DFT results

formula & space group & system & functional & remark & result \\
\hline
tetragonal Mn₂GeS₄ & I4̄2m, #121 & lattice parameters set to Mn₂GeSe₄ values & PBEsol+DMFT & - & maximum dynamically screened moment of a d shell in the paramagnetic state 4.736 Bohr magnetons; largest equal-time local magnetic moment of any d shell 4.764 Bohr magnetons \\
tetragonal ScNb₂Mn₃ & P4/mmm, #123 & 2 GPa & PBEsol+DMFT & doubtful: the result may owe much to the strain of another method's geometry & maximum dynamically screened moment of a d shell in the paramagnetic state 0.888 Bohr magnetons; largest equal-time local magnetic moment of any d shell 2.175 Bohr magnetons; quasiparticle mass renormalisation 1.636 \\
rhombohedral Hf₂V₃Pt & R3̄m, #166 & - & PBEsol+DMFT & - & maximum dynamically screened moment of a d shell in the paramagnetic state 0.247 Bohr magnetons; largest equal-time local magnetic moment of any d shell 1.918 Bohr magnetons; quasiparticle mass renormalisation 1.254 \\
WC-type niobium nitride & - & uniaxial [112̄0] strain of -1% & PBEsol+DMFT & - & maximum dynamically screened moment of a d shell in the paramagnetic state 0.008 Bohr magnetons; largest equal-time local magnetic moment of any d shell 1.567 Bohr magnetons \\
rhombohedral PdPtBr₆ & R3̄, #148 & - & PBEsol+DMFT & - & maximum dynamically screened moment of a d shell in the paramagnetic state 0.414 Bohr magnetons; largest equal-time local magnetic moment of any d shell 0.980 Bohr magnetons; quasiparticle mass renormalisation 1.330 \\
orthorhombic HfZr₂TiN₄ & Cmmm, #65 & - & PBEsol+DMFT & - & maximum dynamically screened moment of a d shell in the paramagnetic state 0.182 Bohr magnetons; largest equal-time local magnetic moment of any d shell 1.460 Bohr magnetons; quasiparticle mass renormalisation 1.130 \\
L12 Fe₃Ge & - & - & PBEsol+DMFT & - & maximum dynamically screened moment of a d shell in the paramagnetic state 1.504 Bohr magnetons; largest equal-time local magnetic moment of any d shell 2.176 Bohr magnetons; quasiparticle mass renormalisation 3.898 \\
trigonal Ni₂Ga₂Pb & P3̄m1, #164 & - & PBEsol+DMFT & - & maximum dynamically screened moment of a d shell in the paramagnetic state 0.006 Bohr magnetons; largest equal-time local magnetic moment of any d shell 0.954 Bohr magnetons; quasiparticle mass renormalisation 1.166 \\
trigonal TaCo₂P₂ & P3̄m1, #164 & lattice parameters set to ZrCo₂P₂ values & PBEsol+DMFT & - & maximum dynamically screened moment of a d shell in the paramagnetic state 0.127 Bohr magnetons; largest equal-time local magnetic moment of any d shell 1.382 Bohr magnetons; quasiparticle mass renormalisation 1.239 \\
Na2MoBr6 & R-3 & - & PBEsol+DMFT & - & maximum dynamically screened moment of a d shell in the paramagnetic state 1.916 Bohr magnetons; largest equal-time local magnetic moment of any d shell 2.354 Bohr magnetons; quasiparticle mass renormalisation 3.302 \\
tetragonal PdNi₂Ga & P4/mmm, #123 & biaxially strained by +1.6% in the (110) plane, cell otherwise fixed & PBEsol+DMFT & - & maximum dynamically screened moment of a d shell in the paramagnetic state 0.295 Bohr magnetons; largest equal-time local magnetic moment of any d shell 1.025 Bohr magnetons; quasiparticle mass renormalisation 2.097 \\
monoclinic PdTeI₂ & P2₁/m, #11 & - & PBEsol+DMFT & - & maximum dynamically screened moment of a d shell in the paramagnetic state 0.000 Bohr magnetons; largest equal-time local magnetic moment of any d shell 0.713 Bohr magnetons; quasiparticle mass renormalisation 1.012 \\